{"formula": "amorphous Ti0.62(Si,Ge)0.38 contact to Si0.5Ge0.5 with Ge replaced by As at film site 2 (neighbouring atoms 4 Ti, 1 Ge and 1 Si, sample 2)", "xc": "r2SCAN", "volume added by the dopant [Å³]": -0.587, "energy left once the dopant is taken out [eV]": 0.0013, "volume change left once the dopant is taken out, in size [Å³]": 0.45}
{"formula": "+2%-strained vanadium (110) surface with adsorbed O atoms", "xc": "the mean of r²SCAN and BEEF-vdW", "O adsorption energy at 1/4 ML [eV]": -5.22, "O adsorption energy from 1/4 to 1/2 ML [eV]": -4.64, "O adsorption energy from 1/2 to 1 ML [eV]": -3.78, "change in work function at 1/4 ML [eV]": -0.14, "upright O vibration at 1/4 ML [cm⁻¹]": 498, "energy of swapping the top two layers under oxygen [eV/atom]": 0.00}